1. ReMoS2Se2 [P-6m2]: PBE total magnetic moment per atom 0.1 μB/atom
2. C15 Mg2Ce [Fd-3m]: r2SCAN+rVV10 (remark: doubtful: it includes the strain energy of another functional's geometry) heat of formation 0.0 eV atom⁻¹
3. GaAlAsBi [I2_12_12_1]: LDA cell volume per atom 26 Å^3/atom
4. VTa2N3 [R32]: PBEsol theoretical band gap Eg 0.0 eV
5. zirconium orthogermanate (ZrGeO4) [Cmmm]: TPSS electron effective mass m* 0.35 mₑ
6. tungstic oxide (WO3) [P-42_1m]: SCAN (remark: doubtful: it includes the strain energy of another functional's geometry) heat of formation -2.3 eV atom⁻¹ [expt.: WO3 (monoclinic, P21/c): formation enthalpy = -2.184 eV/atom (298 K)]
7. Ga2PSb [P-4m2], +2% biaxial strain in the (001) plane: PET-OMAD-S (machine-learned potential) wavenumber of the lowest-lying optical phonon at the Brillouin zone centre (negative if imaginary) 74.89 cm^-1
8. Sb4Se3Te3, nanosheet, uniaxial Δa/a0 = +2.25%, with a the shortest lattice vector: LAK theoretical Eg (direct) 0.974 eV
9. MoNb2N3 [P-3m1]: PBE cell volume per atom 11 Å^3/atom
10. GaRu2Gd3 [Fd-3m]: PBE+U maximum local spin moment 7.000 μ_B
11. Sc2BN3 [P-3m1]: PW91 (remark: without LO-TO splitting) maximum zone-center phonon frequency (no LO-TO splitting) 736 cm^-1
12. Nb6As5P [C2], under biaxial strain of +1% in the (001) plane: PBEsol longest As–X distance (X = first-shell neighbor) 2.647 Å, lattice strain Δd/d0 of the (001) planes -0.400 %
13. Al7GaP8 [Pm], +2% uniaxial deformation along [010], cell otherwise fixed: PET-MAD-S 1.6 (machine-learned potential) E_strain 3.796 meV per atom, uniaxial tensile stress (negative in compression) 2.902 GPa
14. W2CO [Cc], at 6 GPa: PET-OMat-S (machine-learned potential) cell volume per atom 11 Å^3/atom
15. BiLiPd2 [Pm-3m]: PBE (remark: doubtful: it includes the strain energy of another functional's geometry) relative energy vs. Fm-3m ordering 76.46 meV per atom
16. Rh [Fm-3m]: r2SCAN density of states within about 0.2 eV of the Fermi energy 1.263 states/eV per atom, mean carrier speed at the Fermi energy 6.306 10⁵ m/s